First-principles data

r2SCAN+rVV10 predicts that the etch step (*O)3SiCl + HF(g) + HF(g) → (*O)3SiF + HCl(g) + HF(g) (HF replacing Cl, with a second HF as the proton's relay) on chlorine-covered α-cristobalite SiO2(101) at 4.9 Cl atoms/nm² (1.63 nm² cell) has a highest occupied eigenvalue of the reacted slab, referenced to the vacuum level, with no gas-phase products present of -8.61 eV, a bottom of the slab's unoccupied states relative to vacuum at the end of the step, with any evolved gas removed of -1.83 eV and an outward surface dipole change per cell from before to after the step, with any gas-phase product removed of -0.05 e Å.

PBE0-D3(BJ)//ωB97X-D3(BJ) predicts that the gas-phase complex formed between AlCl3 and (CH3)3CNH2 before protolysis releases HCl and leaves Al((CH3)3CNH)Cl2 (singlet) (remark: not checked against measurements) has a ΔH_298 with respect to the isolated reactants of -176.9 kJ mol⁻¹.

transition-state theory on r2SCAN+rVV10 gives the reaction [CH3O3S]* + MoCl5 → Cl* + [CH3O3S]MoCl4* at a full inhibitor layer of methanesulfonic acid (bound by MeSO3H → CH3SO3* + ½ H2; 5.9 per nm²), less one molecule per cell, on bare (110) face of molybdenum (1.54 nm² cell, gas at 10 Pa) (remark: not checked against measurements; each molecule is taken to wait as the bound ion; from a constrained structure, not a true saddle; the reference layer relaxed to a lower form; the top may be a constrained point on the way into the layer; with estimated vibrations) a log10 of the backward rate constant (s⁻¹) at 400 °C of 6.3.

optB88-vdW//rev-vdW-DF2 gives RuO3* → RuO2* + O* on Ru(0001) precovered with 7.9 CO/nm² (1.02 nm² cell) (remark: this method puts whole depositions too far uphill) a reaction energy for separately adsorbed reactants and products of -0.83 eV.